Simulation summary

compound  functional  E_grafting [eV per site]  ionisation potential Ip [eV]  electron affinity [eV]
⅔ H + ⅓ I on Si(111) at −1% strain  Ours   (LDA)  -0.282  4.99  4.61